DFT results

Task: estimate the rVV10 result for SnMoS3Te (space group #156) (remark: without LO-TO splitting).
Answer: highest phonon wavenumber at q = 0 (without LO–TO splitting) 353 cm^-1

Task: estimate the DFT-HSE06 result for Rb2PbCd2Te4 (space group #12) (with the lattice vectors of Rb2PbCd2Se4) (remark: without LO-TO splitting).
Answer: highest phonon wavenumber at q = 0 (without LO–TO splitting) 179 cm^-1